Q: What does r2SCAN+U shifted to the HSE06 gap give for MnCr2TiO6 (space group R3)?
A: The direct optical absorption onset E$_{onset}$ at 1 μm⁻¹ is 3.31 eV, the calculated offset of the absorption onset above the band gap is 0.20 eV, the direct optical absorption onset E$_{onset}$ at 10 μm⁻¹ is 3.41 eV, the direct contribution to the absorption coefficient at 589 nm is 0.00 per μm and the photovoltaic efficiency limit of a 0.5 μm film from direct optical transitions is 2.1 %.

Q: What does r²SCAN give for YScZn2 (space group Fm-3m)?
A: The average atomic basin volume of yttrium from Bader analysis is 16.6 Å3, the average atomic basin volume of scandium from Bader analysis is 13.2 Å3 and the average atomic basin volume of zinc from Bader analysis is 26.2 Å3.

Task: estimate the r²SCAN result for monoclinic W$_2$ErLiO$_8$ (space group P2/c).
Answer: elastic modulus c$_{11}$ 207 GPa, elastic modulus c$_{12}$ 64.1 GPa, elastic modulus c$_{13}$ 83.0 GPa, elastic modulus c$_{22}$ 124 GPa, elastic modulus c$_{23}$ 67.8 GPa and elastic modulus c$_{33}$ 199 GPa

Q: What does r²SCAN give for tetragonal Ga$_3$Zr (space group I4/mmm)?
A: The real dielectric function ε$_1$(633 nm) is 17 and the optical dielectric constant (imaginary part, 633 nm) is 23.

Q: What does r²SCAN give for hexagonal Al$_3$PdNi$_2$Y$_3$ (space group P$\bar{6}$2m)?
A: The wavelength of the dip in reflectivity is 720 nm and the minimum reflectance of the dip is 47 %.

Q: What does r²SCAN give for monoclinic PtCoTi$_3$ (space group P2$_1$/m)?
A: The Ti 3d PDOS at E$_F$ (states/eV/Ti atom) is 0.73, the Co 3d PDOS at E$_F$ (states/eV/Co atom) is 0.40 and the Pt 5d PDOS at E$_F$ (states/eV/Pt atom) is 0.16.

Task: estimate the r2SCAN+rVV10 result for C12H11NO2S (space group P-1).
Answer: electric field gradient V$_{zz}$ at N -7.61 ×10²¹ V/m², N quadrupolar asymmetry parameter η$_Q$ 0.27, magnitude of the N quadrupole coupling constant 3.76 MHz, highest zero-field quadrupole resonance frequency of the N nuclei 3.08 MHz, electric field gradient V$_{zz}$ at S -23.3 ×10²¹ V/m² and S quadrupolar asymmetry parameter η$_Q$ 0.82

Q: What does r²SCAN give for orthorhombic Ga$_9$Pt$_2$Ca$_3$ (space group Immm)?
A: The imaginary part of the interband dielectric function at 0.5 eV is 41, the imaginary part of the interband dielectric function at 0.75 eV is 55, the imaginary part of the interband dielectric function at 1 eV is 42, the imaginary part of the interband dielectric function at 1.25 eV is 36, the imaginary part of the interband dielectric function at 1.5 eV is 33 and the imaginary part of the interband dielectric function at 2 eV is 21.

Q: What does r2SCAN+rVV10 give for monoclinic ordered HfSe$_{1.5}$S$_{1.5}$ (space group Pm)?
A: The bulk modulus is 39 GPa.

Task: estimate the r2SCAN+rVV10 result for orthorhombic VCoCs$_2$Se$_4$ (space group Fddd).
Answer: largest on-site spin moment (sphere-integrated) 2.01 μB

Q: What does r²SCAN give for monoclinic Sc$_6$P$_3$Se$_2$S (space group C2/m)?
A: The distance between the nearest scandium and phosphorus atoms is 2.59 Å, the distance between the nearest scandium and sulfur atoms is 2.71 Å and the distance between the nearest scandium and selenium atoms is 2.76 Å.

Task: estimate the r2SCAN shifted to the HSE06 gap result for tetragonal Bi$_2$PdRuHf$_2$ (space group I$\bar{4}$2d).
Answer: refractive index for 589 nm light polarised normal to the c axis 5.12 and refractive index n in the crystallographic c direction at λ = 589 nm 5.29